Computed values

AgAl3 (11-20) (P-6m2), thickness t = 7.2 Å / GGA-PBEsol / mean distance to the nearest neighbour 2.689 Å / distance between the film's outermost nuclei 5.667 Å / shortest distance between two atoms 2.677 Å
Zr2NbMoC4 (C2/m), (010) surface, 4.8 Å film / GGA-PBE / mean distance to the nearest neighbour 2.162 Å / distance between the film's outermost nuclei 3.257 Å / shortest distance between two atoms 2.053 Å
MnO4V (001) (P2_1/c), thickness t = 7.3 Å / GGA-PBE / mean distance to the nearest neighbour 1.799 Å / distance between the film's outermost nuclei 6.788 Å / shortest distance between two atoms 1.711 Å
CTa (110) (F-43m), thickness t = 8.5 Å / GGA-PBEsol / mean distance to the nearest neighbour 2.033 Å / distance between the film's outermost nuclei 6.909 Å / shortest distance between two atoms 2.007 Å
AgAl2Cu (010) (Cm), thickness t = 4.4 Å / GGA-PBE / mean distance to the nearest neighbour 2.562 Å / distance between the film's outermost nuclei 3.117 Å / shortest distance between two atoms 2.473 Å
Ge3PdPt5 (010) (Amm2), thickness t = 11.6 Å / GGA-PBEsol / mean distance to the nearest neighbour 2.476 Å / distance between the film's outermost nuclei 9.837 Å / shortest distance between two atoms 2.381 Å
Al6TaTi (010) (C2/m), thickness t = 5.7 Å / GGA-PBEsol / mean distance to the nearest neighbour 2.688 Å / distance between the film's outermost nuclei 3.921 Å / shortest distance between two atoms 2.665 Å
Ca2ClSb (11-20) (P3m1), thickness t = 9.2 Å / GGA-PBEsol / mean distance to the nearest neighbour 2.814 Å / distance between the film's outermost nuclei 7.297 Å / shortest distance between two atoms 2.678 Å
Cd3SSeTe (010) (Cm), thickness t = 4.3 Å / GGA-PBEsol / mean distance to the nearest neighbour 2.528 Å / distance between the film's outermost nuclei 3.197 Å / shortest distance between two atoms 2.452 Å
hcp Re (P63/mmc), (0001) surface, 11.1 Å film / GGA-PBEsol / mean distance to the nearest neighbour 2.668 Å / distance between the film's outermost nuclei 8.747 Å / shortest distance between two atoms 2.647 Å
6H-ZnS (P63mc), (10-10) surface, 10.9 Å film / GGA-PBEsol / mean distance to the nearest neighbour 2.239 Å / distance between the film's outermost nuclei 10.36 Å / shortest distance between two atoms 2.086 Å
CuAl2-type FeSn2 (101), thickness t = 6.1 Å / GGA-PBEsol (remark: not the ground state) / mean distance to the nearest neighbour 2.583 Å / distance between the film's outermost nuclei 4.762 Å / shortest distance between two atoms 2.464 Å
GaLaO3, thin film exposing the (100) face, thickness of about 8 Å, with substitution of the outermost O by S / GGA-PBEsol / mean distance to the nearest neighbour 2.077 Å / height between the outermost atoms 8.849 Å / distance from a replaced site to the nearest atom of the rest of the film 2.238 Å
F3Lu (0001) (P-3c1), thickness t = 10.3 Å / GGA-PBE / mean distance to the nearest neighbour 2.269 Å / distance between the film's outermost nuclei 9.184 Å / shortest distance between two atoms 2.212 Å
S4SeSn2Te3Zr2, two-dimensional structure / GGA-PBEsol / mean distance to the nearest neighbour 2.635 Å / height between the outermost atoms 3.322 Å / lattice constant a 7.447 Å / lattice constant b 13.48 Å / mean distance from Se to its 3 nearest neighbours 2.728 Å / mean distance from Te to its 3 nearest neighbours 2.939 Å
Ga2NP (P3m1), (11-20) surface, 5.3 Å film / GGA-PBE / mean distance to the nearest neighbour 2.025 Å / distance between the film's outermost nuclei 4.363 Å / shortest distance between two atoms 1.875 Å
Hg2S2SeZn (11-20) (P3m1), thickness t = 6.2 Å / GGA-PBE / mean distance to the nearest neighbour 2.448 Å / distance between the film's outermost nuclei 4.794 Å / shortest distance between two atoms 2.310 Å
Mg3SSe2 (I-4m2), (100) surface, 8.3 Å film / GGA-PBEsol / mean distance to the nearest neighbour 2.461 Å / distance between the film's outermost nuclei 6.573 Å / shortest distance between two atoms 2.383 Å
Sn4S3Se5 (Pm), sheet, 1 layer / PBE+D3(BJ) / mean distance to the nearest neighbour 2.649 Å / height between the outermost atoms 3.336 Å / lattice constant a 3.764 Å / lattice constant b 13.00 Å
V2SbTeS (P21/m), (010) surface, 9.9 Å film / GGA-PBEsol / mean distance to the nearest neighbour 2.417 Å / distance between the film's outermost nuclei 9.361 Å / shortest distance between two atoms 2.256 Å
AlN5Sc4 (110) (I4/mmm), thickness t = 4.5 Å / GGA-PBE / mean distance to the nearest neighbour 2.079 Å / distance between the film's outermost nuclei 2.215 Å / shortest distance between two atoms 1.951 Å
AlInO3 (010) (Cc), thickness t = 9.2 Å / GGA-PBE / mean distance to the nearest neighbour 1.811 Å / distance between the film's outermost nuclei 8.169 Å / shortest distance between two atoms 1.703 Å
hexagonal GaP (11-20), thickness t = 9.7 Å / GGA-PBE / mean distance to the nearest neighbour 2.354 Å / distance between the film's outermost nuclei 8.105 Å / shortest distance between two atoms 2.315 Å
PtSSe (P2_1/m), two-dimensional structure, 3L / PBE+D3(BJ) / mean distance to the nearest neighbour 2.434 Å / height between the outermost atoms 12.36 Å / mean spacing of the layers 4.866 Å